First-principles data

According to r²SCAN+rVV10, Ge2H6 adsorbed on bare Cu(111) (coverage 1.14 per nm², intact) (remark: partly dissociated, with a bond stretched by over 18%; at best metastable, as a reacted form is lower in r2SCAN+rVV10) has a shortest bond from adsorbate Ge to surface Cu of 2.38 Å, a shortest bond from adsorbate H to surface Cu of 1.68 Å, a largest change in germanium-germanium bond length on adsorption of 0.599 Å and a largest change in Ge-H bond length on adsorption of 0.188 Å.